rev-vdW-DF2 gives the surface step H2O* + I* → HI* + OH* on the (110) face of molybdenum (remark: this method missed its lab check) an ETS − EIS, with the reactants adsorbed separately as the initial state of 1.25 eV.
RPBE//rev-vdW-DF2 predicts that the surface step CH3NCH* + O* → CH3NC* + OH* on the (0001) face of ruthenium has an ETS − EIS, with the reactants adsorbed separately as the initial state of 1.83 eV.